Relaxed structures from a DFT study of these cases:
- an O vacancy with 2 N in place of 2 O beside it near the interface of monoclinic HfO2(001) on amorphous SiO2
- an O vacancy near the interface of monoclinic HfO2(001) on amorphous SiO2

They can include metastable forms and reference structures, such as a clean host or a free molecule. Learned potentials proposed many of the starting structures, and made any amorphous part.

A periodic cell (Hf50N2O175Si39, charge +6), relaxed in HSE06:
266
Lattice="11.4649 0 0 0.1224 11.5557 0 0 0 26.6217" pbc="T T T"
O 10.565 1.781 0.113
O 0.556 4.039 0.055
O 2.984 8.599 0.113
O 8.016 8.785 0.052
O 3.513 11.3 0.081
O 1.27 6.711 0.248
O 6.28 4.086 0.309
O 2.887 2.272 0.496
O 9.69 5.299 0.455
O 0.692 9.29 0.517
O 7.538 0.229 0.64
Hf 5.784 11.35 0.565
O 5.562 6.96 0.757
Hf 3.65 6.744 0.926
Hf 10.094 8.979 0.916
Hf 0.877 2.215 1.175
Hf 7.878 4.461 1.226
Hf 4.813 3.143 1.309
Hf 9.22 0.746 1.38
Hf 0.197 5.557 1.527
Hf 2.504 10.083 1.519
Hf 6.923 7.981 1.61
O 1.296 0.297 1.797
O 3.741 4.867 1.781
O 8.427 2.664 1.858
O 5.934 9.706 1.872
O 10.729 7.332 2.012
O 5.583 1.47 2.392
O 7.853 6.165 2.446
O 10.242 10.678 2.443
O 0.999 3.769 2.527
O 3.388 8.352 2.591
O 10.934 1.732 2.742
O 8.71 8.672 2.7
O 6.43 4.021 2.834
O 1.763 6.251 2.818
O 3.947 10.953 2.791
O 3.585 2.793 3.183
O 10.373 5.072 3.192
O 8.239 0.527 3.297
O 1.333 9.71 3.263
O 6.001 7.573 3.481
Hf 7.252 2.265 3.628
Hf 2.736 4.587 3.605
Hf 9.592 6.95 3.641
Hf 0.44 11.525 3.605
Hf 4.952 9.331 3.689
Hf 4.095 1.04 3.973
Hf 10.958 3.335 4.091
Hf 6.428 5.683 4.099
Hf 1.878 7.917 4.069
Hf 8.796 10.285 4.065
O 2.058 0.72 4.461
O 4.429 5.365 4.48
O 6.785 10.035 4.472
O 8.973 2.952 4.588
O 11.332 7.542 4.584
O 5.974 1.292 5.079
O 1.396 3.609 5.094
O 8.31 5.906 5.1
O 10.66 10.53 5.118
O 3.75 8.224 5.164
O 11.256 1.446 5.35
O 9.055 8.382 5.343
O 6.715 3.761 5.404
O 2.169 6.072 5.398
O 4.492 10.692 5.355
O 3.718 2.094 5.87
O 10.604 4.437 5.906
O 1.491 9.027 5.917
O 6.065 6.613 6.025
O 8.419 11.349 5.989
Hf 1.732 1.743 6.184
Hf 6.418 10.985 6.224
Hf 8.61 4.056 6.282
Hf 4.059 6.372 6.268
Hf 10.981 8.66 6.255
Hf 10.049 0.437 6.72
Hf 5.443 2.74 6.663
Hf 0.875 5.089 6.668
Hf 7.8 7.366 6.679
Hf 3.245 9.654 6.686
O 4.524 4.54 7.14
O 6.835 9.146 7.093
O 11.462 6.888 7.237
O 2.368 11.497 7.18
O 9.245 2.326 7.362
O 1.764 3.414 7.703
O 8.676 5.712 7.716
O 6.402 1.079 7.75
O 4.127 7.988 7.768
O 11.052 10.297 7.77
O 0.266 1.302 7.912
O 4.929 10.566 7.948
O 7.154 3.629 8.007
O 2.584 5.944 8.009
O 9.467 8.246 7.984
O 4.339 2.379 8.532
O 2.109 9.28 8.535
O 11.187 4.703 8.552
O 9.033 0.12 8.669
O 6.777 7.073 8.664
Hf 1.278 11.101 8.831
Hf 7.998 1.872 8.91
Hf 3.509 4.247 8.868
Hf 10.299 6.529 8.9
Hf 5.828 8.841 8.857
Hf 0.341 2.936 9.166
Hf 4.894 0.591 9.27
Hf 7.211 5.239 9.324
Hf 2.661 7.519 9.328
Hf 9.521 9.785 9.344
O 7.548 9.613 9.723
O 5.224 4.94 9.838
O 0.631 7.091 9.928
O 2.925 0.051 9.957
O 2.153 3.198 10.226
O 9.076 5.398 10.252
O 6.72 0.887 10.367
O 0.666 1.147 10.366
O 4.497 7.832 10.377
O 9.662 2.017 10.458
O 5.307 10.249 10.532
O 11.371 10.244 10.494
O 7.452 3.39 10.583
O 2.961 5.619 10.597
O 9.795 8.005 10.666
O 4.494 1.713 11.067
O 11.343 3.855 11.142
O 2.171 8.954 11.154
Hf 2.525 1.52 11.28
O 9.128 10.83 11.323
Hf 10.522 0.461 11.41
Hf 9.328 3.876 11.519
O 6.843 6.207 11.508
Hf 0.207 8.189 11.496
Hf 4.861 5.936 11.581
Hf 7.151 10.515 11.553
Hf 3.964 9.382 11.774
Hf 6.297 2.268 11.883
Hf 1.591 4.696 11.952
O 1.55 6.862 12.42
O 5.199 4.029 12.533
Hf 8.343 7.173 12.529
O 7.337 8.86 12.483
O 1.13 0.234 12.587
O 2.641 3.035 12.751
O 4.112 7.693 12.899
O 7.207 0.546 12.989
O 8.236 2.73 12.971
O 9.355 5.18 13.017
N 1.593 10.67 13.143
O 4.752 10.825 13.067
O 10.547 7.298 13.165
O 3.328 5.405 13.288
O 0.438 4.899 13.515
Si 2.779 6.931 13.475
O 9.953 0.839 13.623
O 4.894 1.907 13.557
Si 4.035 3.42 13.566
Si 8.287 1.397 13.883
Si 10.616 5.762 13.921
N 0.725 10.216 13.922
Si 4.585 0.408 14.235
O 7.926 6.936 14.399
O 3.022 0.499 14.663
O 2.236 7.77 14.742
Si 11.016 11.518 14.719
O 3.754 3.587 15.098
Si 1.352 8.973 15.296
O 7.859 1.557 15.401
O 9.936 10.649 15.44
O 5.566 0.331 15.49
O 0.595 0.685 15.53
O 10.462 5.53 15.486
O 11.416 8.576 15.867
Si 2.121 0.147 15.964
Si 7.885 7.226 15.996
O 2.173 10.076 16.076
O 8.815 8.524 16.281
Si 6.486 1.385 16.363
O 6.412 7.604 16.446
O 5.739 2.816 16.54
Si 10.115 9.366 16.482
Si 4.371 3.728 16.599
O 4.483 5.318 16.795
O 8.472 6.041 16.923
Si 10.014 5.572 17.076
O 2.782 0.682 17.263
O 3.271 3.185 17.626
O 4.215 7.866 17.616
O 11.024 6.656 17.732
O 6.879 0.74 17.756
Si 5.781 8.3 17.772
O 6.22 9.845 17.754
O 2.19 6.216 17.879
Si 3.798 6.312 17.915
O 10.457 9.986 17.875
O 10.107 4.264 18.032
Si 2.797 1.855 18.405
Si 0.832 6.445 18.744
Si 6.861 10.977 18.732
O 1.289 1.9 18.905
O 6.32 7.696 19.167
O 4.477 5.835 19.293
Si 9.965 10.56 19.329
O 8.351 10.655 19.28
O 10.591 0.413 19.505
O 3.904 1.5 19.471
Si 10.598 4.278 19.632
O 0.508 5.143 19.634
O 0.987 7.784 19.59
O 5.806 11.179 19.919
Si 5.794 6.434 20.035
Si 0.207 1.488 20.052
O 7.007 5.39 20.162
O 10.836 2.834 20.28
O 10.543 9.495 20.384
O 1.688 10.1 20.511
Si 4.702 0.698 20.626
O 9.512 4.992 20.565
Si 0.581 8.913 20.646
O 1.034 0.945 21.335
O 5.702 1.728 21.332
Si 8.095 5.014 21.308
O 5.295 6.825 21.518
O 3.558 0.011 21.551
Si 2.101 11.199 21.645
O 7.658 3.56 21.925
O 5.142 4.178 22.008
Si 6.181 2.959 22.241
O 0.611 8.346 22.152
O 8.151 6.174 22.459
Si 4.979 5.678 22.608
O 1.711 10.547 23.09
O 3.505 5.771 23.192
Si 0.802 9.239 23.477
O 6.089 2.362 23.763
O 6 5.831 23.854
Si 7.416 6.574 23.852
O 10.834 9.687 24.053
O 7.187 8.14 24.165
O 10.234 0.618 24.319
O 11.179 2.96 24.427
O 1.824 4.403 24.426
O 8.347 10.396 24.492
O 3.6 1.375 24.559
Si 3.28 5.034 24.606
O 1.45 8.324 24.631
O 10.89 5.526 24.733
Si 4.904 2.344 24.83
Si 9.876 10.711 24.806
O 4.289 3.816 24.991
Si 0.386 4.287 25.046
O 8.285 6.003 25.104
Si 11.139 1.575 25.193
Si 7.353 9.349 25.217
O 1.197 1.11 25.697
Si 9.773 6.193 25.678
O 6.02 10.125 25.677
O 3.478 6.076 25.772
Si 2.84 1.073 25.947
O 10.237 7.683 26.017
Si 1.481 8.176 26.211
O 5.322 1.749 26.318
O 10.025 10.74 26.444

A periodic cell (Hf50N2O175Si39, charge +5, net moment 1 μB), relaxed in HSE06:
266
Lattice="11.4649 0 0 0.1224 11.5557 0 0 0 26.6217" pbc="T T T"
O 10.558 1.792 0.125
O 0.559 4.046 0.063
O 2.972 8.597 0.117
O 8.011 8.794 0.071
O 3.508 11.301 0.091
O 1.247 6.718 0.244
O 6.269 4.086 0.314
O 2.879 2.275 0.5
O 9.696 5.301 0.481
O 0.685 9.299 0.516
O 7.533 0.241 0.637
Hf 5.779 11.36 0.581
O 5.54 6.971 0.779
Hf 10.088 8.988 0.934
Hf 3.627 6.745 0.959
Hf 0.87 2.221 1.19
Hf 7.866 4.467 1.235
Hf 4.806 3.142 1.317
Hf 9.211 0.755 1.392
Hf 0.195 5.564 1.543
Hf 2.498 10.084 1.529
Hf 6.913 7.983 1.626
O 1.299 0.307 1.81
O 3.741 4.862 1.795
O 8.42 2.672 1.861
O 5.932 9.715 1.883
O 10.727 7.341 2.023
O 5.575 1.47 2.39
O 10.234 10.685 2.447
O 0.994 3.775 2.538
O 7.846 6.169 2.454
O 3.384 8.362 2.596
O 8.705 8.675 2.711
O 10.929 1.736 2.751
O 6.424 4.023 2.842
O 1.78 6.26 2.808
O 3.94 10.955 2.805
O 3.574 2.791 3.192
O 10.379 5.084 3.209
O 8.229 0.534 3.298
O 1.32 9.711 3.258
O 5.995 7.578 3.493
Hf 7.247 2.274 3.646
Hf 2.734 4.589 3.624
Hf 0.437 11.531 3.62
Hf 9.588 6.958 3.66
Hf 4.949 9.339 3.707
Hf 4.088 1.043 3.991
Hf 10.954 3.341 4.109
Hf 6.421 5.687 4.116
Hf 1.876 7.926 4.08
Hf 8.787 10.293 4.077
O 2.056 0.702 4.489
O 4.424 5.366 4.488
O 6.779 10.037 4.481
O 8.966 2.966 4.585
O 11.332 7.547 4.592
O 5.968 1.297 5.082
O 1.396 3.612 5.105
O 8.305 5.914 5.107
O 10.653 10.536 5.117
O 3.743 8.23 5.163
O 11.257 1.452 5.348
O 6.71 3.761 5.411
O 2.162 6.076 5.396
O 9.055 8.387 5.357
O 4.497 10.699 5.372
O 3.713 2.102 5.876
O 10.599 4.436 5.918
O 1.486 9.053 5.904
O 6.058 6.612 6.034
O 8.41 11.354 5.975
Hf 1.727 1.746 6.21
Hf 6.417 10.983 6.248
Hf 8.602 4.062 6.298
Hf 4.047 6.372 6.29
Hf 10.979 8.662 6.271
Hf 10.043 0.439 6.721
Hf 5.436 2.738 6.683
Hf 0.874 5.092 6.688
Hf 7.792 7.37 6.701
Hf 3.241 9.657 6.699
O 4.517 4.534 7.148
O 6.827 9.149 7.103
O 11.466 6.894 7.243
O 2.417 11.535 7.24
O 9.229 2.323 7.339
O 1.761 3.407 7.713
O 8.667 5.708 7.726
O 6.387 1.075 7.756
O 4.112 7.99 7.752
O 11.06 10.306 7.762
O 0.252 1.299 7.906
O 7.148 3.627 8.013
O 2.569 5.934 7.999
O 9.471 8.244 7.995
O 4.92 10.56 7.983
O 2.091 9.287 8.491
O 8.998 0.106 8.623
O 4.321 2.362 8.553
O 11.184 4.705 8.562
O 6.771 7.074 8.662
Hf 1.275 11.095 8.846
Hf 8.008 1.872 8.911
Hf 3.501 4.253 8.887
Hf 10.314 6.541 8.934
Hf 5.806 8.833 8.888
Hf 0.341 2.934 9.188
Hf 4.897 0.585 9.308
Hf 7.219 5.246 9.339
Hf 2.606 7.533 9.344
Hf 9.512 9.795 9.35
O 7.546 9.577 9.74
O 5.226 4.969 9.826
O 0.589 7.094 9.948
O 2.164 3.197 10.249
O 3.064 11.454 10.16
O 0.724 1.152 10.325
O 9.084 5.415 10.277
O 4.452 7.87 10.344
O 6.725 0.893 10.356
O 9.735 2.036 10.385
O 11.365 10.271 10.447
O 7.48 3.389 10.572
O 2.954 5.632 10.564
O 5.339 10.242 10.569
O 9.792 8.034 10.701
O 2.098 8.88 11.039
O 4.495 1.704 11.088
O 11.369 3.86 11.156
O 9.126 10.89 11.263
Hf 10.583 0.45 11.394
Hf 2.519 1.519 11.352
Hf 9.355 3.859 11.511
Hf 4.851 6.026 11.539
O 6.842 6.26 11.494
Hf 0.18 8.225 11.573
Hf 7.175 10.488 11.575
Hf 3.801 9.586 11.716
Hf 6.319 2.27 11.879
Hf 1.615 4.714 11.957
O 1.527 6.852 12.393
O 5.249 4.066 12.469
O 1.115 0.287 12.578
Hf 8.367 7.148 12.566
O 7.485 8.89 12.56
O 2.705 3.084 12.762
O 4.029 7.874 12.84
O 8.279 2.671 12.928
O 7.203 0.52 12.981
O 9.375 5.116 13.042
N 1.679 10.639 13.009
O 4.689 10.919 13.058
O 3.409 5.508 13.204
O 10.532 7.24 13.202
Si 2.781 7.001 13.42
O 9.967 0.765 13.531
Si 4.122 3.473 13.535
O 0.477 4.875 13.537
O 4.978 1.972 13.577
N 0.634 10.014 13.66
Si 8.334 1.335 13.847
Si 10.634 5.707 13.944
Si 4.593 0.477 14.24
O 7.911 6.875 14.426
Si 11.066 11.325 14.524
O 3.07 0.724 14.711
O 2.173 7.688 14.728
O 3.894 3.767 15.051
Si 1.32 8.991 15.105
O 9.912 10.56 15.279
O 0.564 0.557 15.394
O 7.907 1.522 15.367
O 5.6 0.314 15.468
O 10.471 5.467 15.508
O 2.293 10.053 15.777
Si 2.094 0.116 15.853
O 11.471 8.615 15.885
Si 7.903 7.191 16.018
Si 6.539 1.356 16.331
O 8.855 8.47 16.292
Si 10.126 9.376 16.412
O 5.786 2.782 16.519
O 6.437 7.58 16.487
Si 4.423 3.695 16.585
O 4.561 5.243 16.965
O 8.489 6.007 16.952
Si 10.031 5.54 17.096
O 2.569 0.527 17.284
O 3.256 3.03 17.457
O 4.23 7.824 17.648
O 6.921 0.715 17.731
O 11.055 6.622 17.737
Si 5.789 8.285 17.794
O 6.215 9.835 17.765
O 10.417 10.087 17.779
O 2.218 6.139 17.926
Si 3.818 6.279 17.994
O 10.111 4.246 18.074
Si 2.747 1.768 18.324
Si 6.879 10.969 18.723
Si 0.852 6.415 18.759
O 1.288 1.964 18.929
O 6.325 7.715 19.209
O 8.361 10.647 19.29
Si 9.977 10.574 19.272
O 3.888 1.422 19.366
O 4.452 5.882 19.42
O 10.602 0.42 19.503
O 1.031 7.761 19.593
Si 10.595 4.272 19.671
O 0.5 5.141 19.682
O 5.84 11.196 19.923
Si 0.209 1.499 20.054
Si 5.801 6.475 20.101
O 7.006 5.419 20.208
O 10.824 2.829 20.326
O 10.569 9.475 20.288
O 1.705 10.094 20.5
Si 4.689 0.705 20.571
O 9.507 4.986 20.605
Si 0.595 8.908 20.616
O 1.036 0.938 21.332
O 5.635 1.795 21.266
Si 8.091 5.012 21.344
O 3.563 0.023 21.524
O 5.343 6.877 21.598
Si 2.109 11.198 21.631
O 7.633 3.553 21.935
O 5.129 4.221 22.032
O 0.586 8.367 22.136
Si 6.142 2.974 22.225
O 8.155 6.15 22.517
Si 4.983 5.712 22.654
O 1.725 10.544 23.079
O 3.504 5.814 23.225
Si 0.799 9.248 23.466
O 6.044 2.337 23.73
O 5.993 5.828 23.913
Si 7.411 6.567 23.899
O 10.838 9.708 24.051
O 7.187 8.136 24.193
O 10.218 0.631 24.334
O 11.179 2.963 24.438
O 1.807 4.428 24.419
O 8.345 10.393 24.501
O 3.573 1.368 24.563
Si 3.267 5.043 24.62
O 1.438 8.331 24.626
O 10.867 5.524 24.747
Si 4.88 2.336 24.821
Si 9.872 10.717 24.815
O 4.27 3.812 24.972
Si 0.378 4.295 25.057
Si 11.13 1.58 25.208
O 8.268 6.001 25.163
Si 7.349 9.354 25.237
O 1.184 1.103 25.711
Si 9.768 6.197 25.708
O 6.017 10.132 25.69
O 3.465 6.055 25.809
Si 2.828 1.07 25.96
O 10.226 7.692 26.027
Si 1.47 8.183 26.209
O 5.309 1.752 26.309
O 10.021 10.745 26.451

A periodic cell (Hf50N2O175Si39, charge +4), relaxed in HSE06:
266
Lattice="11.4649 0 0 0.1224 11.5557 0 0 0 26.6217" pbc="T T T"
O 10.532 1.806 0.14
O 0.553 4.053 0.069
O 2.936 8.601 0.109
O 7.988 8.807 0.098
O 3.484 11.304 0.102
O 1.211 6.725 0.232
O 6.234 4.093 0.323
O 2.85 2.278 0.513
O 9.681 5.296 0.508
O 0.653 9.303 0.512
O 7.506 0.249 0.644
Hf 5.752 11.37 0.608
O 5.502 6.985 0.791
Hf 3.588 6.75 0.966
Hf 10.061 8.993 0.954
Hf 0.844 2.221 1.208
Hf 7.833 4.467 1.245
Hf 4.778 3.147 1.338
Hf 9.183 0.76 1.409
Hf 2.466 10.081 1.535
Hf 0.172 5.569 1.556
Hf 6.88 7.984 1.646
O 1.269 0.309 1.822
O 3.705 4.862 1.799
O 8.387 2.672 1.868
O 5.908 9.722 1.9
O 10.697 7.343 2.033
O 5.54 1.461 2.394
O 7.812 6.165 2.461
O 10.199 10.684 2.453
O 0.964 3.774 2.551
O 3.349 8.364 2.591
O 8.675 8.669 2.733
O 10.898 1.733 2.765
O 6.387 4.018 2.847
O 1.756 6.263 2.805
O 3.906 10.951 2.817
O 3.551 2.793 3.213
O 10.361 5.088 3.227
O 8.197 0.532 3.312
O 1.284 9.709 3.258
O 5.961 7.575 3.502
Hf 2.699 4.589 3.642
Hf 0.402 11.528 3.639
Hf 7.21 2.272 3.666
Hf 9.559 6.955 3.683
Hf 4.914 9.337 3.724
Hf 4.051 1.037 4.013
Hf 10.922 3.338 4.13
Hf 6.388 5.684 4.133
Hf 1.838 7.926 4.09
Hf 8.746 10.29 4.099
O 2.021 0.693 4.503
O 4.391 5.364 4.49
O 6.742 10.024 4.5
O 8.933 2.97 4.581
O 11.297 7.547 4.599
O 5.933 1.29 5.089
O 1.367 3.603 5.12
O 8.271 5.909 5.115
O 10.616 10.53 5.121
O 3.701 8.226 5.159
O 11.223 1.44 5.365
O 6.674 3.748 5.413
O 2.124 6.064 5.394
O 9.025 8.379 5.385
O 4.463 10.694 5.385
O 3.675 2.079 5.897
O 10.566 4.414 5.937
O 1.444 9.049 5.901
O 6.022 6.601 6.044
O 8.371 11.333 5.992
Hf 1.688 1.729 6.24
Hf 8.564 4.05 6.314
Hf 4.006 6.36 6.306
Hf 10.943 8.652 6.301
Hf 6.377 10.961 6.284
Hf 10.005 0.418 6.744
Hf 5.403 2.721 6.702
Hf 0.847 5.072 6.711
Hf 7.753 7.359 6.733
Hf 3.198 9.649 6.712
O 4.475 4.514 7.147
O 6.792 9.139 7.135
O 11.428 6.876 7.245
O 9.164 2.291 7.322
O 2.37 11.527 7.26
O 1.728 3.377 7.734
O 8.633 5.683 7.732
O 4.063 7.983 7.732
O 6.343 1.052 7.764
O 11.015 10.288 7.763
O 0.2 1.283 7.932
O 7.105 3.61 8.009
O 2.531 5.905 7.989
O 9.431 8.219 8.039
O 4.872 10.544 8.005
O 2.049 9.275 8.477
O 4.297 2.346 8.579
O 11.162 4.683 8.58
O 8.96 0.086 8.65
O 6.743 7.059 8.663
Hf 7.959 1.857 8.913
Hf 3.464 4.229 8.9
Hf 5.736 8.806 8.931
Hf 1.217 11.063 8.868
Hf 10.308 6.529 8.969
Hf 0.308 2.91 9.231
Hf 7.198 5.235 9.347
Hf 4.835 0.561 9.35
Hf 2.564 7.513 9.359
Hf 9.412 9.765 9.412
O 5.206 4.929 9.812
O 7.449 9.556 9.806
O 0.542 7.085 9.962
O 3.006 11.453 10.197
O 9.732 2.075 10.316
O 2.148 3.151 10.283
O 9.067 5.414 10.287
O 4.444 7.732 10.277
O 6.667 0.874 10.365
O 0.699 1.114 10.354
O 11.295 10.254 10.44
O 2.909 5.588 10.545
O 7.474 3.367 10.554
O 5.218 10.198 10.597
O 9.747 8.031 10.774
O 2.077 8.813 10.974
O 4.433 1.652 11.153
O 11.371 3.849 11.19
Hf 10.488 0.446 11.344
O 9.025 10.884 11.276
Hf 2.448 1.512 11.425
Hf 9.352 3.859 11.515
Hf 4.835 6.039 11.487
O 6.837 6.243 11.473
Hf 0.17 8.256 11.642
Hf 7.038 10.468 11.674
Hf 3.608 9.754 11.795
Hf 6.327 2.26 11.882
Hf 1.621 4.716 11.996
O 5.255 4.043 12.428
O 1.517 6.844 12.4
Hf 8.374 7.143 12.542
O 7.463 8.864 12.592
O 0.909 0.319 12.752
O 2.728 3.084 12.81
O 3.944 8.008 12.83
O 8.265 2.699 12.916
N 1.832 10.653 12.891
O 7.264 0.536 12.998
O 9.395 5.111 13.043
O 4.947 10.925 13.043
O 3.458 5.562 13.156
O 10.533 7.237 13.235
O 10.045 0.879 13.415
Si 2.787 7.028 13.411
Si 4.18 3.45 13.531
N 0.811 9.822 13.5
O 5.078 1.988 13.612
O 0.485 4.874 13.573
Si 8.423 1.352 13.827
Si 10.637 5.709 13.963
Si 4.758 0.463 14.242
Si 11.352 11.348 14.227
O 7.935 6.849 14.417
O 3.235 0.694 14.696
O 2.188 7.572 14.784
O 3.995 3.827 15.035
Si 1.403 8.962 15.035
O 10.112 10.617 14.965
O 0.714 0.462 15.345
O 8.031 1.536 15.364
O 5.75 0.301 15.48
O 10.464 5.462 15.527
O 2.452 9.975 15.69
Si 2.23 0.032 15.787
O 11.546 8.683 15.861
Si 7.975 7.313 15.968
O 8.893 8.641 16.059
Si 10.191 9.528 16.186
Si 6.669 1.364 16.327
O 5.891 2.78 16.494
O 6.509 7.67 16.471
Si 4.521 3.677 16.565
O 4.679 5.205 17.008
O 8.596 6.238 17.008
Si 10.088 5.632 17.117
O 2.672 0.45 17.239
O 3.348 2.967 17.396
O 10.349 10.285 17.562
O 7.017 0.734 17.745
O 11.2 6.641 17.721
O 4.302 7.794 17.663
Si 5.845 8.306 17.801
O 6.224 9.868 17.799
O 2.324 6.058 17.952
Si 3.917 6.245 18.012
O 10.086 4.346 18.113
Si 2.817 1.707 18.255
Si 6.942 10.988 18.732
O 1.351 1.925 18.847
Si 0.963 6.39 18.764
Si 10.033 10.582 19.127
O 6.396 7.729 19.212
O 3.929 1.387 19.342
O 8.42 10.625 19.283
O 4.546 5.873 19.447
O 10.662 0.402 19.468
O 1.202 7.714 19.624
Si 10.626 4.293 19.684
O 0.542 5.142 19.696
Si 0.272 1.491 19.982
O 10.673 9.409 20.027
O 5.929 11.229 19.954
Si 5.881 6.496 20.12
O 10.88 2.818 20.251
O 7.094 5.452 20.25
Si 0.663 8.904 20.544
O 1.764 10.099 20.475
Si 4.731 0.711 20.567
O 9.578 4.954 20.706
O 1.095 0.953 21.276
O 5.639 1.83 21.267
Si 8.143 5.014 21.405
O 3.608 0.021 21.523
O 5.397 6.901 21.613
Si 2.148 11.207 21.606
O 7.642 3.563 21.984
O 5.141 4.247 22.029
O 0.535 8.434 22.089
Si 6.141 2.994 22.242
O 8.188 6.148 22.585
Si 4.993 5.735 22.654
O 1.727 10.562 23.052
O 3.509 5.842 23.213
Si 0.776 9.281 23.436
O 6.015 2.348 23.741
O 5.985 5.831 23.93
Si 7.402 6.569 23.942
O 10.823 9.749 24.035
O 7.173 8.139 24.226
O 10.179 0.655 24.353
O 11.182 2.969 24.447
O 1.775 4.486 24.401
O 8.323 10.396 24.515
O 3.541 1.376 24.574
Si 3.247 5.071 24.607
O 1.399 8.354 24.606
Si 4.846 2.348 24.829
O 10.822 5.519 24.762
Si 9.849 10.732 24.825
O 4.231 3.824 24.954
Si 0.362 4.311 25.067
Si 11.108 1.591 25.225
O 8.228 6 25.226
Si 7.329 9.364 25.263
O 1.158 1.099 25.724
Si 9.741 6.198 25.739
O 5.994 10.141 25.71
O 3.446 6.074 25.805
Si 2.802 1.073 25.974
O 10.194 7.699 26.035
Si 1.435 8.192 26.194
O 5.275 1.765 26.318
O 10 10.751 26.459
